Simulation summary

Q: What does DFT (r2SCAN) give for YRhP in I4_1md, #109?
A: The permittivity at 633 nm (ε1) is -0.54 and the permittivity at 633 nm (ε2) is 16.

Task: estimate the hybrid DFT (HSE06) result for Sr3W2O9 in R-3c, #167.
Answer: theoretical band gap 4.94 eV

Task: estimate the DFT (r2SCAN) result for Dy2Pd2In in P4/mbm, #127.
Answer: bulk modulus 94 GPa

Q: What does DFT (r2SCAN) give for ScPd15Zn4 in P4/mmm, #123?
A: The mean Bader basin volume (Sc) is 9.7 Å³, the mean Bader basin volume (Pd) is 16.0 Å³ and the mean Bader basin volume (Zn) is 11.2 Å³.

Task: estimate the r2SCAN+rVV10 result for PuHI2 in R3m.
Answer: bulk modulus 25 GPa

Task: estimate the DFT (r2SCAN) result for filled skutterudite EuRu4Sb12.
Answer: band centre from the Fermi level (filled shells, Sb 5s) -9.04 eV, electrons per atom (filled shells, Sb 5p) 3.2 and band centre from the Fermi level (filled shells, Sb 5p) -2.76 eV

Task: estimate the DFT (r2SCAN) result for Hf2AuB2 in Cmmm, #65.
Answer: permittivity at 633 nm (ε1) 0.20 and permittivity at 633 nm (ε2) 9.9

Task: estimate the hybrid DFT (HSE06) result for NiPSe in Pmn2_1, #31.
Answer: theoretical band gap 0.00 eV

Q: What does r2SCAN+rVV10 give for KHg2AuCl8 in P-1, #2?
A: The electrons per atom (filled shells, Cl 3p) is 5.5 and the band centre from the valence band top (filled shells, Cl 3p) is -1.64 eV.

Q: What does DFT (r2SCAN) give for LaFeIn5 in P4/mmm, #123?
A: The states at the Fermi level is 0.35 per eV per atom.

Task: estimate the DFT (r2SCAN) result for Ba2NiIr3Sn4 in P-4m2, #115.
Answer: states at the Fermi level per eV per atom of its element (Ba 5d) 0.56, states at the Fermi level per eV per atom of its element (Ni 3d) 0.87, states at the Fermi level per eV per atom of its element (Ir 5d) 0.80, states at the Fermi level per eV per atom of its element (Sn 5s) 0.065 and states at the Fermi level per eV per atom of its element (Sn 5p) 0.54

Task: estimate the DFT (r2SCAN) result for Ba3Cu4Ga2 in C2/m, #12.
Answer: unscreened plasma energy of free electrons 2.96 eV, least unscreened plasma energy over polarisations 1.59 eV, lowest plasmon 9.38 eV, plasmonic quality −ε1/ε2 at 633 nm 0.37, sunlight absorbed by an opaque piece 42 % and daylight through a 10 nm film 37 %